TiNb<sub>3</sub>Mo<sub>4</sub> (space group Pmmm, orthorhombic), niobium-site hafnium (site 1 of 2), 16.7% Hf doping by r2SCAN+SOC (remark: doubtful) => density of states within about 0.4 eV of the Fermi energy 0.997 states/eV per atom
Pd<sub>7</sub>Au (space group Fm-3m, cubic), palladium-site cobalt (next to 2 Au and 10 Pd), 1 out of 28 by PBEsol => density of states within about 0.4 eV of the Fermi energy 1.464 states/eV per atom, spin polarization ratio near the Fermi energy -17.34 %, net spin magnetisation per cell 9.017 μB, highest spin magnetic moment among all atomic sites 2.253 μB
Nb5Si3 (space group Fmmm), Ge substituting for Si (9-fold site), 1 in 12 by PBEsol => density of states within about 0.4 eV of the Fermi energy 0.427 states/eV per atom
Y<sub>2</sub>BiO<sub>2</sub> (space group I4/mmm, tetragonal), bismuth-site hafnium, 1 out of 5 by vdW-DF => density of states within about 0.4 eV of the Fermi energy 0.226 states/eV per atom
MoRh7 (space group Fm-3m), neutral Rh vacancy (next to 12 Rh), 32-atom cell by PBEsol => density of states within about 0.4 eV of the Fermi energy 1.134 states/eV per atom
TiSi2 (space group P3212), Cd substituting for Ti, 1 in 9 by HSE06 => density of states within about 0.4 eV of the Fermi energy 0.278 states/eV per atom
Sc<sub>4</sub>ZnN<sub>3</sub> (space group P6<sub>3</sub>/mmc, hexagonal), scandium-site yttrium (6-fold site), 12.5% Y doping by LDA => density of states within about 0.4 eV of the Fermi energy 0.434 states/eV per atom
La2YNi (space group P4mm), Fe substituting for Ni, 1 in 8 by HSE06 => density of states within about 0.4 eV of the Fermi energy 0.953 states/eV per atom
Al<sub>4</sub>Hf<sub>2</sub>ZrC<sub>6</sub> (space group R3m, rhombohedral) by optB88-vdW => density of states within about 0.4 eV of the Fermi energy 0.134 states/eV per atom
Hf<sub>2</sub>Ga<sub>2</sub>Al (space group P4/mbm, tetragonal), neutral gallium vacancy, 40-atom simulation cell by r2SCAN+D3(BJ)+SOC => density of states within about 0.4 eV of the Fermi energy 0.436 states/eV per atom
SrPtCuGa2 (space group Cmme), Al substituting for Ga (5-fold site), 1 in 12 by PBEsol => density of states within about 0.4 eV of the Fermi energy 0.469 states/eV per atom
Pd3ZnIn2 (space group P4/mmm), Pt substituting for Pd (next to 4 In, 6 Pd and 4 Zn), 1 in 12 by r2SCAN => density of states within about 0.4 eV of the Fermi energy 0.352 states/eV per atom
TiMoC<sub>2</sub> (space group R3m, rhombohedral), carbon-site silicon (site 2 of 2), 12.5% Si doping by r2SCAN => density of states within about 0.4 eV of the Fermi energy 0.161 states/eV per atom
Ti3Ag2Al (space group P4/mmm) by r2SCAN (remark: doubtful: the cells may be in different spin or electronic states, so their differences needn't come from the stated change) => density of states within about 0.4 eV of the Fermi energy 0.773 states/eV per atom
Ga<sub>4</sub>PSb<sub>3</sub> (space group Cm, monoclinic) by PBEsol => density of states within about 0.4 eV of the Fermi energy 0.057 states/eV per atom
BaSrPt8B2 (space group P6/mmm), neutral Ba interstitial, 36-atom cell by PBEsol (remark: doubtful: a label or description may not fit the structure that was computed) => density of states within about 0.4 eV of the Fermi energy 0.461 states/eV per atom
ScHfSb (space group P4/nmm), W substituting for Sc, 1 in 8 by PBEsol => density of states within about 0.4 eV of the Fermi energy 0.781 states/eV per atom
La<sub>2</sub>Pd<sub>4</sub>AgSi<sub>3</sub> (space group P-4m2, tetragonal), silicon-site antimony (4-fold site), 1 out of 12 by r2SCAN => density of states within about 0.4 eV of the Fermi energy 0.516 states/eV per atom
SrPd<sub>2</sub>In (space group P6<sub>3</sub>/mmc, hexagonal), neutral argon interstitial defect, 32-atom simulation cell by HSE06 => density of states within about 0.4 eV of the Fermi energy 0.371 states/eV per atom
LaYRu<sub>2</sub>Zn (space group Imm2, orthorhombic), neutral yttrium-on-zinc antisite, 30-atom simulation cell by r2SCAN => density of states within about 0.4 eV of the Fermi energy 0.697 states/eV per atom
Sc<sub>3</sub>PdPt<sub>2</sub>Sn<sub>3</sub> (space group P-62m, hexagonal) by TM => density of states within about 0.4 eV of the Fermi energy 0.377 states/eV per atom
PdRhSe<sub>3</sub> (space group R-3, rhombohedral), rhodium-site niobium, 1 out of 6 by WC => density of states within about 0.4 eV of the Fermi energy 0.574 states/eV per atom
Ta<sub>3</sub>TiVC<sub>5</sub> (space group R3m, rhombohedral), neutral tantalum vacancy (site 2 of 3), 40-atom simulation cell by mBEEF (remark: doubtful: the cells may differ in a second way, such as a distortion that only some of them made, so their differences needn't come from the stated change) => density of states within about 0.4 eV of the Fermi energy 0.314 states/eV per atom
ScHfZr6 (space group P-6m2), neutral Zr interstitial, 24-atom cell by r2SCAN => density of states within about 0.4 eV of the Fermi energy 0.986 states/eV per atom